Calculated properties

Q: What does SevenNet-0 (machine-learned potential) give for Pt6Ge2Si (P-62m) (+1% uniaxial strain along [1-100])?
A: The atomic volume is 15.7 A^3/atom.

Task: estimate the PBEsol result for rhombohedral Zr2Rh4AlBi (R-3m).
Answer: atomic volume 16.7 A^3/atom

Task: estimate the PBE result for TaSbO5 (Cmmm) (at 5 GPa).
Answer: atomic volume 18.3 A^3/atom

Task: estimate the PBE result for rhombohedral InAuSb2 (R3m).
Answer: atomic volume 33.0 A^3/atom